Simulation summary

When N at the Σ13 (431)[-111] symmetric tilt grain boundary in bcc Mo (one solute atom per 1.01 nm²) is calculated with DFT-r2SCAN (remark: only its sign was checked against measurements), the Rice-Wang ΔW$_{sep}$ per solute, no solute migration to a better surface site after cleavage (< 0 embrittling) is -0.54 eV and the change in the Griffith work of interfacial separation due to the solute (solute left at the site where cleavage finds it) is -0.09 J/m^2.